Calculated properties

Within DD-r2SCANH with spin-orbit coupling, rhombohedral AgAsSe2 in R-3m (r2SCAN-optimized structure) is found to have a calculated least direct gap of 1.05 eV. Experimentally, AgAsSe2 (rocksalt (B1), Fm-3m) has a band gap of 0.9 eV.